| crystal | symmetry | case | theory | volume [Å³/atom] |
|---|---|---|---|---|
| Rh2Pd3 | R-3m | -0.8% strain applied along the [1-100] axis | PBEsol | 14.1 |
| Mg3Y2Lu2Co2 | P2/m | - | PET-OMat-S (machine-learned potential) | 23.3 |